DFT results

Crystal; Space group; Functional; Remark; Formation enthalpy [eV per atom]
FeCo₃Ni₂ intermetallic; C2/m, #12; HSE06 hybrid DFT; doubtful: it includes the strain energy of another functional's geometry; -0.1